Computed values

Within B3LYP-D4/C-PCM, the second intermediate in the aqueous cleavage of the B-O bond of B(OH)2-OSi(OH)3 (a cluster model of borosilicate glass) by acid hydrolysis with H3O⁺ (6 further explicit waters, etchant at 1 mol/L, associative path; at this point: adduct) is found to have a B-O distance (bond to the leaving group) of 1.561 Å. Within B3LYP-D4/C-PCM, the first transition state in the aqueous cleavage of the B-O bond of B(OH)2-OSi(OH)3 (a cluster model of borosilicate glass) by OH⁻ (no further explicit waters, etchant at 1 mol/L, associative path; at this point: B-O forms and H transfer) is found to have a B-O distance (bond to the leaving group) of 1.404 Å, a magnitude of the imaginary frequency of 254 cm-1, a B-O distance (forming bond) of 1.932 Å and an angle between the forming bond and the bond to the leaving group of 99 degrees. the third intermediate in the aqueous cleavage of the B-O bond of B(OH)2-OSi(OH)3 (a cluster model of borosilicate glass) by HF (1 further explicit water, etchant at 1 mol/L, associative path; at this point: adduct) was studied in B3LYP-D4/C-PCM, where its B-O distance (bond to the leaving group) equals 1.661 Å, its B-F distance (new bond) equals 1.405 Å and its angle between the new bond and the bond to the leaving group equals 101 degrees. Within ωB97X-D3(BJ), an intermediate of the gas-phase ligand exchange Ir(hfac)(CO)2 + BH3 → IrH(CO)2 + BH2OC(CF3)(CHC(CF3)(O)) (singlet, with both the old and the new bonds; hfac: hexafluoroacetylacetonate) is found to have a B-O distance (bond that the reaction forms) of 1.50 Å and a B-O Mayer bond order (bond that the reaction forms) of 0.74. the SiH2(OCH3)2 + BH3 → SiH3OCH3 + BH2OCH3 TS (ligand exchange, gas phase) (singlet reaction channel) was studied in ωB97X-D3(BJ), where its B-O distance (forming bond) equals 1.46 Å and its B-O Mayer bond order (forming bond) equals 0.89.